rhombohedral RbAc3Pt8 (space group #160) was studied in r²SCAN, where its equilibrium crystal shape (ECS) elongation equals 1, its particle flatness (Wulff model) equals 1.194, its dominant facet family's share of the equilibrium crystal shape (ECS) area equals 25 %, its average surface energy γ_avg of the Wulff particle equals 0.96 J m-2, its formation energy at a particle size of 5 nm equals -0.748 eV per atom and its sphericity of the equilibrium crystal shape equals 0.96.